| crystal | system | theory | remark | result |
|---|---|---|---|---|
| the reaction Mo(OH)Cl3* → MoCl3* + OH* on Mo(110) | - | harmonic transition-state theory on optB88-vdW//rev-vdW-DF2 | the same calculation in rev-vdW-DF2 missed its lab check on barriers; the path may rise further; only an estimate, as no saddle converged; further bonds break past the saddle | log10 of the forward rate constant in s⁻¹ (200 °C) 8.7; log10 of the forward rate constant in s⁻¹ (300 °C) 9.5; log10 of the forward rate constant in s⁻¹ (400 °C) 10.1; log10 of the backward rate constant in s⁻¹ (300 °C, per site at unit coverages) 13.1 |
| decomposition of adsorbed cyclo[CH2CH2CH2CHCH2CH2CHCH] to adsorbed 1,5-cyclooctadiene and adsorbed H on Rh(111) | cod: 1,5-cyclooctadiene | harmonic transition-state theory on optB88-vdW//rev-vdW-DF2 | the same calculation in rev-vdW-DF2 missed its lab check on barriers | log10 of the forward rate constant in s⁻¹ (200 °C) 7.9; log10 of the forward rate constant in s⁻¹ (300 °C) 8.8; log10 of the forward rate constant in s⁻¹ (400 °C) 9.5; log10 of the backward rate constant in s⁻¹ (300 °C, per site at unit coverages) 6.0 |
| the reaction RuCp2* + O* → Ru(Cp)* + cyclo[CH(O)CHCHCHCH]* on Ru(10-11) | - | harmonic transition-state theory on optB88-vdW//rev-vdW-DF2 | the same calculation in rev-vdW-DF2 missed its lab check on barriers; the path may rise further; only an estimate, as no saddle converged | log10 of the forward rate constant in s⁻¹ (200 °C, per site at unit coverages) -0.5; log10 of the forward rate constant in s⁻¹ (300 °C, per site at unit coverages) 1.7; log10 of the forward rate constant in s⁻¹ (400 °C, per site at unit coverages) 3.3; log10 of the backward rate constant in s⁻¹ (300 °C, per site at unit coverages) -13.6 |
| elementary step Al(N(CH3)2)(Cp)* → Al(Cp)* + N(CH3)2* on the Al/Ni termination of NiAl(110) | - | harmonic transition-state theory on optB88-vdW//rev-vdW-DF2 | the same calculation in rev-vdW-DF2 missed its lab check on barriers | log10 of the forward rate constant in s⁻¹ (200 °C) 5.5; log10 of the forward rate constant in s⁻¹ (300 °C) 6.8; log10 of the forward rate constant in s⁻¹ (400 °C) 7.8; log10 of the backward rate constant in s⁻¹ (300 °C, per site at unit coverages) 10.4 |
| reaction Al(Me-amd)(CH3)2* → Al(Me-amd)(CH3)* + CH3* on Cu(111) | Me-amd: N,N'-dimethylacetamidinate | harmonic transition-state theory on rev-vdW-DF2 | this method missed its lab check on barriers | log10 of the forward rate constant in s⁻¹ (200 °C) 9.5; log10 of the forward rate constant in s⁻¹ (300 °C) 10.2; log10 of the forward rate constant in s⁻¹ (400 °C) 10.7; log10 of the backward rate constant in s⁻¹ (300 °C, per site at unit coverages) 7.2; log10 of the reaction probability per collision from the gas (300 °C) -2.5 |
| the reaction CH3NCH2* → CH3NCH* + H* on Si-terminated CoSi2(111) | - | harmonic transition-state theory on optB88-vdW//rev-vdW-DF2 | the same calculation in rev-vdW-DF2 missed its lab check on barriers | log10 of the forward rate constant in s⁻¹ (200 °C) 6.4; log10 of the forward rate constant in s⁻¹ (300 °C) 7.8; log10 of the forward rate constant in s⁻¹ (400 °C) 8.7; log10 of the backward rate constant in s⁻¹ (300 °C, per site at unit coverages) 5.9; log10 of the reaction probability per collision from the gas (300 °C) 0.0 |
| the reaction CH3C(CH)CH* → CH3CCH* + CH* on Al/Rh-terminated RhAl(110) | - | harmonic transition-state theory on optB88-vdW//rev-vdW-DF2 | the same calculation in rev-vdW-DF2 missed its lab check on barriers; the saddle has no imaginary mode on a rigid slab; the barrier may be too low, as DFT didn't follow the whole path | log10 of the forward rate constant in s⁻¹ (200 °C) 1.3; log10 of the forward rate constant in s⁻¹ (300 °C) 3.4; log10 of the forward rate constant in s⁻¹ (400 °C) 4.9; log10 of the backward rate constant in s⁻¹ (300 °C, per site at unit coverages) 3.4 |
| dissociation of CNH2* into NH2* and C* on Si-terminated C49 TiSi2(021) (lattice parameters a < c < b) | - | harmonic transition-state theory on r²SCAN+rVV10//rev-vdW-DF2 | the same calculation in rev-vdW-DF2 missed its lab check on barriers | log10 of the forward rate constant in s⁻¹ (200 °C) 8.2; log10 of the forward rate constant in s⁻¹ (300 °C) 9.1; log10 of the forward rate constant in s⁻¹ (400 °C) 9.7; log10 of the backward rate constant in s⁻¹ (300 °C, per site at unit coverages) -6.4 |
| reaction CH2CCH* + O* → CH2CC* + OH* on the Ir(211) surface | - | harmonic transition-state theory on rev-vdW-DF2 | this method missed its lab check on barriers | log10 of the forward rate constant in s⁻¹ (200 °C, per site at unit coverages) -4.6; log10 of the forward rate constant in s⁻¹ (300 °C, per site at unit coverages) -1.5; log10 of the forward rate constant in s⁻¹ (400 °C, per site at unit coverages) 0.7; log10 of the backward rate constant in s⁻¹ (300 °C, per site at unit coverages) -2.9 |
| reaction of adsorbed Cp with adsorbed atomic O to form adsorbed cyclo[CCHCHCHCH] and adsorbed OH on Co(0001) | - | harmonic transition-state theory on optB88-vdW//rev-vdW-DF2 | the same calculation in rev-vdW-DF2 missed its lab check on barriers | log10 of the forward rate constant in s⁻¹ (200 °C, per site at unit coverages) -1.1; log10 of the forward rate constant in s⁻¹ (300 °C, per site at unit coverages) 1.4; log10 of the forward rate constant in s⁻¹ (400 °C, per site at unit coverages) 3.2; log10 of the backward rate constant in s⁻¹ (300 °C, per site at unit coverages) 9.1 |
| decomposition of chemisorbed or physisorbed SiH2CH2CHCH2 to surface-bound SiHCH2CHCH2 and H on Ni/Si-terminated NiSi(111) | - | harmonic transition-state theory on optB88-vdW//rev-vdW-DF2 | the same calculation in rev-vdW-DF2 missed its lab check on barriers; the barrier may be too low, as DFT didn't follow the whole path | log10 of the forward rate constant in s⁻¹ (200 °C) 7.5; log10 of the forward rate constant in s⁻¹ (300 °C) 8.5; log10 of the forward rate constant in s⁻¹ (400 °C) 9.1 |
| CCHCHCHCO(a) → CHCHCHC(a) + CO(a) on the nickel (111) surface | - | harmonic transition-state theory on RPBE//rev-vdW-DF2 | - | log10 of the forward rate constant in s⁻¹ (200 °C) 9.2; log10 of the forward rate constant in s⁻¹ (300 °C) 10.0; log10 of the forward rate constant in s⁻¹ (400 °C) 10.5; log10 of the backward rate constant in s⁻¹ (300 °C, per site at unit coverages) 2.2 |
| adsorbed MoBr2 + adsorbed H → adsorbed MoBr + adsorbed HBr on Si-terminated tetragonal MoSi2(112) | - | harmonic transition-state theory on rev-vdW-DF2 | this method missed its lab check on barriers | log10 of the forward rate constant in s⁻¹ (200 °C, per site at unit coverages) -6.6; log10 of the forward rate constant in s⁻¹ (300 °C, per site at unit coverages) -3.1; log10 of the forward rate constant in s⁻¹ (400 °C, per site at unit coverages) -0.7; log10 of the backward rate constant in s⁻¹ (300 °C, per site at unit coverages) 10.8 |
| decomposition of chemisorbed or physisorbed Al(C2H5)2F to surface-bound Al(C2H5)2 and F on Al/Ir-terminated IrAl(110) | - | harmonic transition-state theory on rev-vdW-DF2 | this method missed its lab check on barriers | log10 of the forward rate constant in s⁻¹ (200 °C) 3.2; log10 of the forward rate constant in s⁻¹ (300 °C) 5.1; log10 of the forward rate constant in s⁻¹ (400 °C) 6.5; log10 of the backward rate constant in s⁻¹ (300 °C, per site at unit coverages) 12.5; log10 of the reaction probability per collision from the gas (300 °C) 0.0 |
| reaction Ir(cod)* → Ir(cyclo[CCH2CH2CHCHCH2CH2CH])* + H* on Si-terminated IrSi(011) (axes b < a < c) | cod: 1,5-cyclooctadiene | harmonic transition-state theory on optB88-vdW//rev-vdW-DF2 | the same calculation in rev-vdW-DF2 missed its lab check on barriers | log10 of the forward rate constant in s⁻¹ (200 °C) -2.7; log10 of the forward rate constant in s⁻¹ (300 °C) 0.0; log10 of the forward rate constant in s⁻¹ (400 °C) 1.9; log10 of the backward rate constant in s⁻¹ (300 °C, per site at unit coverages) 3.8 |
| the reaction Sc(CH3CH(CH2)CH3)I2* → ScI2* + CH3CH(CH2)CH3* on Al/Sc-terminated Al3Sc(111) | - | harmonic transition-state theory on r²SCAN+rVV10//rev-vdW-DF2 | the same calculation in rev-vdW-DF2 missed its lab check on barriers; the saddle is mainly another motion than the bond's breaking | log10 of the forward rate constant in s⁻¹ (200 °C) 5.1; log10 of the forward rate constant in s⁻¹ (300 °C) 6.3; log10 of the forward rate constant in s⁻¹ (400 °C) 7.2; log10 of the backward rate constant in s⁻¹ (300 °C, per site at unit coverages) 8.7 |